Computed values

Crystal  Symmetry  System  Functional  Remark  Surface energy [J/m²]
Nb2CN  Cmc21  (110) surface, 12.4 Å film  MS-B86bl  doubtful: it includes the strain energy of another functional's geometry  2.5
(11-20) LaAu<sub>4</sub>AgGa<sub>2</sub> surface  R-3m  t<sub>film</sub> = 8.9 Å  DFT-HSE06  doubtful: it includes the strain energy of another functional's geometry  0.8
(100) InGa<sub>4</sub>Sb<sub>5</sub> surface  Imm2  t<sub>film</sub> = 8.8 Å  SevenNet-l3i5 (machine-learned potential)  -  0.3
Tl2CdGeSe4  I-42m  (001) surface, 13.4 Å film  DFT-r2SCAN  -  0.8
(10-11) Cu<sub>2</sub>Sb<sub>3</sub> surface  R-3c  t<sub>film</sub> = 11.2 Å  SevenNet-0 (machine-learned potential)  -  0.3
(100) PbCdZn<sub>2</sub>Se<sub>4</sub> surface  I-4  t<sub>film</sub> = 12.2 Å  DFT-PBEsol  doubtful: the cells may differ in a second way, such as a distortion that only some of them made, so their differences needn't come from the stated change  0.5
Sc6Se2S3  C2/m  (010) surface, 5.5 Å film  DFT-PBEsol  -  1.2
(11-20) Nb<sub>4</sub>SnC<sub>2</sub>S surface  P-6m2  t<sub>film</sub> = 4.9 Å  DFT-r2SCAN  -  2.0